Task: estimate the B2GP-PLYP-D3(BJ)//ωB97X-D3(BJ) result for the gas-phase ion-pair formation e⁻ + Mg(NH2)(NHtBu) → Mg(NH2)⁻ + NHtBu⁺ (rearranged) + e⁻ (remark: not checked against measurements).
Answer: thermochemical threshold energy at 0 K 7.28 eV

Q: What does optB88-vdW on rev-vdW-DF2 geometries give for an ordered monolayer of the alkyne C20H38 (Si-H* + R-C≡CH → Si-CH=CHR*, R = octadecyl) on Si(110), with one H on each top Si atom (remark: not checked against measurements; a small difference, which magnifies errors)?
A: The reaction energy per added molecule (on going from 3.19 to 4.79 per nm², negative if favourable) is -4.0 eV.

Q: What does rev-vdW-DF2 give for the reaction MoH2Cp2* → MoH2(Cp)* + (Cp)* on Mo(321) precovered with 1.8 (Cp) per nm² (1.67 nm² cell) (remark: this method missed its lab check on clean surfaces' barriers; the barrier may be far too high, as the path may not begin at the reactant's lowest pose; any barrier to entering the layer is left out)?
A: The energy of the transition state relative to the gas-phase reactant is -2.84 eV.

Q: What does rev-vdW-DF2 + harmonic transition-state theory give for inward diffusion of S at the Al-terminated (110) surface of the γ phase of TiAl (indices of the four-atom cell, 1.5 S atoms/nm², from its most stable site on the surface to that up to 2.15 Å deep) (remark: not checked against measurements; the saddle leads to a state with a displaced host atom)?
A: The log10 of the rate constant in s⁻¹ (200 °C) is -19.3, the log10 of the rate constant in s⁻¹ (300 °C) is -13.8 and the log10 of the rate constant in s⁻¹ (400 °C) is -9.9.